Within N12, a S_As center (next to 4 Al) in GaAl2AsSb2 [P3m1, trigonal] (1-in-8 replacement) (remark: doubtful) is found to have a net spin moment of the cell of 0.329 μB and a largest spin moment on one atom of 0.011 μB.
A Sb_Ti center in W2TiMoTe8 [Pmm2, orthorhombic] (1-in-4 replacement) was studied in optB88-vdW (remark: doubtful: it includes the strain energy of another functional's geometry), where its substitution energy equals 3.60 eV.
Within WC, a neutral C_i center in calcium carbonate [P-1, triclinic] (30-atom supercell, elemental reference states) (remark: doubtful: it includes the strain energy of another functional's geometry) is found to have a defect formation energy of 4.07 eV.
A neutral S_i center in Sc3SiS2 [Immm, orthorhombic] (30-atom supercell, elemental reference states) was studied in SevenNet-l3i5 (machine-learned potential), where its defect formation energy equals 0.41 eV.
Within GGA-PBEsol, the (11-20) surface of Ca2H3Br [P-3m1] (11.6 Å film) is found to have an ionization potential of 3.27 eV.
A (101)-oriented surface of MoPt5Cu4 [P4/mmm, tetragonal] (10.9 Å slab) was studied in AM05, where its density of states within about 0.2 eV of the Fermi level equals 0.755 states/eV per atom.
A K_Ba center in BaP3 [P2_1/c, monoclinic] (1-in-8 replacement) was studied in GGA-PBEsol, where its substitution energy equals 2.19 eV.
A (010)-oriented surface of VW4Si10 [Fmmm, orthorhombic] (7.8 Å slab) was studied in HISS, where its density of states within about 0.2 eV of the Fermi level equals 0.403 states/eV per atom.
Within r2SCAN meta-GGA, a (11-20)-oriented surface of VMoMnFeAl [R3m, rhombohedral] (8.1 Å slab) is found to have a density of states within about 0.2 eV of the Fermi level of 0.792 states/eV per atom.
A neutral Ca-on-Pd antisite in CaPd2O4 [I41/a] (28-atom cell) was studied in MS2, where its density of states within about 0.4 eV of the Fermi level equals 0.772 states/eV per atom.
V substituting for Ni in NiTa2O6 [P42/mnm] (1 in 4) was studied in HSE06 hybrid DFT (remark: doubtful: it includes the strain energy of another functional's geometry), where its substitution energy equals -2.27 eV.
A Bi_Sb center in Sc4SbTe3 [Cmmm, orthorhombic] (1-in-4 replacement) was studied in BEEF-vdW (remark: doubtful: it includes the strain energy of another functional's geometry), where its substitution energy equals 0.74 eV.
A (100)-oriented surface of LaRh2Si2 [I4/mmm, tetragonal] (6.1 Å slab) was studied in WC (remark: doubtful: it includes the strain energy of another functional's geometry), where its surface energy equals 1.88 J/m².
Within HSE06 hybrid DFT, a (110)-oriented film of In2Te (thickness ~12 Å, Ag replacing the outermost In atoms) (remark: doubtful: this k-mesh is coarse for a metal) is found to have a work function of 4.40 eV.
A (100)-oriented surface of Ga2BAs3 [I-4m2, tetragonal] (9.4 Å slab) was studied in HISS, where its electron affinity equals 4.34 eV.
Within B1WC, Zn2GeSiN4 [I-42m, tetragonal] is found to have a theoretical widest gap near the Fermi level of 3.118 eV and a theoretical gap between filled and empty levels of 3.118 eV.
Y2Ga2ICl7 [P1, triclinic] was studied in HSE06 hybrid DFT, where its theoretical band gap equals 3.28 eV.
Within r2SCAN+rVV10, a neutral V_S center (site 3 of 6) in Sn2WMo2S10 [P1, triclinic] (supercell size: 30 atoms) is found to have a mean outward shift of the defect site's first shell of neighbours of 0.143 Å and a largest shift of a host atom of 1.842 Å.
Within BEEF-vdW, a (110)-oriented surface of Zr2AuAg [P4mm, tetragonal] (4.9 Å slab) is found to have a work function of 4.24 eV.
Within HSE06 hybrid DFT, HfGe3O8 [P2] is found to have a theoretical band gap of 4.60 eV.
Within MACE-MPA-0 (machine-learned potential), V substituting for Nb in NbWMoS6 [P3m1] (1 in 4) (remark: doubtful: it includes the strain energy of another functional's geometry) is found to have a substitution energy of 0.50 eV.
A neutral Sc_Y center in YScAgIn [F-43m, cubic] (32-atom supercell, elemental reference states) was studied in r2SCAN meta-GGA, where its defect formation energy equals 0.15 eV.
A Be_Cu center in 3R-LaCuO2 (dopant: Be, 12.5%) was studied in AM05 (remark: doubtful: the moment doesn't fit the electron count, so bands are partly filled on this k-mesh), where its net spin moment of the cell equals 0.840 μB and its largest spin moment on one atom equals 0.021 μB.
In7AlP4As4 [Pm] was studied in SOGGA11, where its theoretical widest gap near the Fermi level equals 0.362 eV and its theoretical gap between filled and empty levels equals 0.362 eV.
Within GGA-PBEsol, Sc8SnBi3 [I4mm, tetragonal] is found to have an energy of formation of -0.63 eV per atom.
MgCd3S3Se [Pmmm, orthorhombic] was studied in r2SCAN meta-GGA, where its energy of formation equals -0.90 eV per atom.
A (101)-oriented surface of Ta5Mn4Fe [P4/mmm, tetragonal] (8.9 Å slab) was studied in HSE06 hybrid DFT (remark: doubtful: it includes the strain energy of another functional's geometry), where its surface energy equals 2.15 J/m².
Within r2SCAN meta-GGA, Ca5Bi2O2 [P4/mmm] is found to have an energy of formation of -2.01 eV per atom.
Within r2SCAN+SOC, AgInBi [Immm, orthorhombic] is found to have a density of states within about 0.2 eV of the Fermi level of 0.403 states/eV per atom.
Within r2SCAN+SOC, a sheet of Ti2SbTe2 [R-3m] (1 layer) (remark: doubtful: it includes the strain energy of another functional's geometry) is found to have an energy of formation of -0.65 eV per atom.
A neutral V_S center (2-fold site) in bismuth sulfide [P-1, triclinic] (supercell of 30 atoms, under bismuth-rich conditions) was studied in r2SCAN+D3(BJ), where its defect formation energy equals 1.05 eV.
Within r2SCAN meta-GGA, ZrCuGa [F-43m, cubic] is found to have a volume of 17.6 Å³ per atom.